* amorphous SiO$_{2}$ with 1.4 free OH groups per square nanometre, top Si atom (originally bonded to 4 O) carrying 3 SCH3 (the surface has 3 H on its O atoms), 1.45 nm² cell: r²SCAN+rVV10 (remark: a state is an ion pair, not a neutral adsorbed molecule; a state may be metastable; one patch of a glass that a learned potential made; the site is in a strained three-membered ring; the surface is metastable, as it has a lower form) Bader atomic charge of Si 2.89 e, sum of the Bader charges of the ligands -1.94 e, outward atomic displacement of Si 2.10 Å, remaining surface coordination of the Si atom, ligands excluded 0